{"compound": "BaPtZn3", "space_group": "I4mm", "system": "neutral Zn vacancy (4-fold site), 25-atom cell", "method": "DFT (PBEsol)", "density of states within about 0.4 eV of the Fermi level [states/eV per atom]": 0.464}
{"compound": "Zr3TiWSi3", "space_group": "P-6c2", "system": "neutral Si interstitial, 32-atom cell", "method": "OFR2", "density of states within about 0.4 eV of the Fermi level [states/eV per atom]": 0.513}
{"compound": "Mg2Au4Sn", "space_group": "C2/m", "method": "HSE06 hybrid DFT", "density of states within about 0.4 eV of the Fermi level [states/eV per atom]": 0.256}
{"compound": "Ta2CN", "space_group": "P-3m1", "system": "neutral C vacancy, calculated in a cell of 32 atoms", "method": "optB88-vdW", "density of states within about 0.4 eV of the Fermi level [states/eV per atom]": 0.439}
{"compound": "La2PtCu3Al4", "space_group": "C222", "system": "Sn on the Al site (site 2 of 3), 1-in-12 replacement", "method": "HSE06 hybrid DFT", "density of states within about 0.4 eV of the Fermi level [states/eV per atom]": 0.502}
{"compound": "Ge7Si4C3", "space_group": "Cm", "system": "Sn substituting for C (site 1 of 3), 1 in 9", "method": "DFT (PBEsol)", "remark": "doubtful: it relaxed to a cell whose proportions differ from the given one's by over 8%", "density of states within about 0.4 eV of the Fermi level [states/eV per atom]": 0.097}
{"compound": "A15 W3Si", "system": "Ge on the Si site, with 12.5% germanium", "method": "r²SCAN+SOC", "density of states within about 0.4 eV of the Fermi level [states/eV per atom]": 0.419}
{"compound": "Si11C", "space_group": "P3m1", "method": "r2SCAN meta-GGA", "density of states within about 0.4 eV of the Fermi level [states/eV per atom]": 0.060}
{"compound": "TiRh2Au6", "space_group": "Immm", "method": "DFT (PBEsol)", "density of states within about 0.4 eV of the Fermi level [states/eV per atom]": 0.552}
{"compound": "PtCuZn3Sn2", "space_group": "P63/mmc", "method": "DFT-LDA", "density of states within about 0.4 eV of the Fermi level [states/eV per atom]": 0.260}
{"compound": "TaNbN2", "space_group": "P3m1", "system": "O substituting for N (site 3 of 8), 3.12% O", "method": "HSE06 hybrid DFT", "density of states within about 0.4 eV of the Fermi level [states/eV per atom]": 0.102}
{"compound": "Zr4Au3In", "space_group": "P4/mmm", "system": "neutral Zr-on-In antisite defect, calculated in a cell of 32 atoms", "method": "DFT (PBEsol)", "density of states within about 0.4 eV of the Fermi level [states/eV per atom]": 0.971}
{"compound": "marcasite-type RuN2", "method": "HSE06 hybrid DFT", "density of states within about 0.4 eV of the Fermi level [states/eV per atom]": 0.246}
{"compound": "Zr2IrPtSi2", "space_group": "Pmn21", "method": "HSE06 hybrid DFT", "density of states within about 0.4 eV of the Fermi level [states/eV per atom]": 0.362}
{"compound": "IrRhSn", "space_group": "Pnma", "method": "SCAN", "density of states within about 0.4 eV of the Fermi level [states/eV per atom]": 0.599}
{"compound": "W2B", "space_group": "I4/mcm", "system": "Y on the W site, 1-in-16 replacement", "method": "vdW-DF-cx", "density of states within about 0.4 eV of the Fermi level [states/eV per atom]": 0.513}
{"compound": "Ti2NbNi3Cu3Al3", "space_group": "Imm2", "method": "DFT (PBEsol)", "density of states within about 0.4 eV of the Fermi level [states/eV per atom]": 0.389, "shear modulus (Hill average) [GPa]": 65.14, "Young's modulus (Hill average) [GPa]": 173.5, "highest zone-centre vibration of the computed cell [cm⁻¹]": 332.6, "energy of mixing from TiNiCuAl and NbNiCuAl in the F-43m structure [meV/atom]": -15.31, "Poisson's ratio (Hill average)": 0.332}
{"compound": "TaW2Mo5", "space_group": "I4/mmm", "system": "neutral W vacancy, calculated in a cell of 32 atoms", "method": "r2SCAN meta-GGA", "density of states within about 0.4 eV of the Fermi level [states/eV per atom]": 0.568}
{"compound": "HfWSi", "space_group": "Pnma", "system": "neutral W vacancy, calculated in a cell of 24 atoms", "method": "HSE06 hybrid DFT", "density of states within about 0.4 eV of the Fermi level [states/eV per atom]": 0.285}
{"compound": "trilayer nickelate La4Ni3O8", "system": "Cl on the Ni site (site 2 of 2), 1-in-6 replacement", "method": "r2SCAN meta-GGA", "density of states within about 0.4 eV of the Fermi level [states/eV per atom]": 0.199, "spin polarisation near the Fermi level [%]": -45.32, "net spin moment of the cell [μB]": 3.497, "largest spin moment on one atom [μB]": 1.446}
{"compound": "Sr2CaAu", "space_group": "Cmcm", "method": "HSE06 hybrid DFT", "density of states within about 0.4 eV of the Fermi level [states/eV per atom]": 0.760}
{"compound": "Zr2Ir3PtSi4", "space_group": "P-4m2", "method": "DFT (PBEsol)", "density of states within about 0.4 eV of the Fermi level [states/eV per atom]": 0.383}
{"compound": "AuAg2", "space_group": "I41/amd", "system": "neutral Ag-on-Au antisite defect, calculated in a cell of 24 atoms", "method": "DFT (PBEsol)", "remark": "doubtful: it relaxed to a cell whose proportions differ from the given one's by over 8%", "density of states within about 0.4 eV of the Fermi level [states/eV per atom]": 0.300}
{"compound": "Pt2Ge", "space_group": "P31m", "method": "HSE12s", "density of states within about 0.4 eV of the Fermi level [states/eV per atom]": 0.152}
{"compound": "ordered CuS0.5Te0.5", "space_group": "I-42d", "method": "r2SCAN meta-GGA", "density of states within about 0.4 eV of the Fermi level [states/eV per atom]": 0.668}
{"compound": "MnGaGe", "space_group": "P4/nmm", "system": "Rh on the Ge site, 1-in-8 replacement", "method": "r2SCAN meta-GGA", "density of states within about 0.4 eV of the Fermi level [states/eV per atom]": 0.448, "spin polarisation near the Fermi level [%]": -19.73, "net spin moment of the cell [μB]": 26.24, "largest spin moment on one atom [μB]": 3.486}
{"compound": "ZrPd7As2", "space_group": "I4/mmm", "system": "W on the Zr site, 1-in-5 replacement", "method": "DFT (PBEsol)", "density of states within about 0.4 eV of the Fermi level [states/eV per atom]": 0.495}
{"compound": "CaY2HfAs4", "space_group": "P2/m", "system": "neutral As vacancy (next to 2 Ca, 1 Hf and 3 Y), 32-atom cell", "method": "DFT (PBEsol)", "density of states within about 0.4 eV of the Fermi level [states/eV per atom]": 0.246}
{"compound": "BaAlP2O8", "space_group": "P-3m1", "method": "WC", "density of states within about 0.4 eV of the Fermi level [states/eV per atom]": 0.501}
{"compound": "Y2Ir3Ga", "space_group": "R-3m", "method": "HSE06 hybrid DFT", "density of states within about 0.4 eV of the Fermi level [states/eV per atom]": 0.460}
{"compound": "Y8C3NS4", "space_group": "R-3m", "system": "neutral native Y interstitial, calculated in a cell of 32 atoms", "method": "mBEEF", "density of states within about 0.4 eV of the Fermi level [states/eV per atom]": 0.208}
{"compound": "Ag2F5", "space_group": "P-1", "system": "Zn on the Ag site (site 3 of 4), 1-in-8 replacement", "method": "HSE06 hybrid DFT", "density of states within about 0.4 eV of the Fermi level [states/eV per atom]": 0.097}